First-principles data

[r2SCAN meta-GGA] BaCa5Mg6 in No. 65: shortest Ca–Mg bond length = 3.38 Å, shortest Ba–Mg bond length = 3.56 Å
[r2SCAN meta-GGA] Ca6CuIn3 in P21/m: shortest Ca–Cu bond length = 2.97 Å, shortest Ca–In bond length = 3.16 Å, closest In–In contact distance = 3.22 Å
[r2SCAN meta-GGA] Sc3Ru4Si in No. 123: shortest Ru–Si bond length = 2.58 Å, shortest Sc–Ru bond length = 2.73 Å
[r²SCAN+U] CsRbNpCl6 in No. 163: shortest Np–Cl bond length = 2.62 Å, shortest Rb–Cl bond length = 3.34 Å, shortest Cs–Cl bond length = 3.51 Å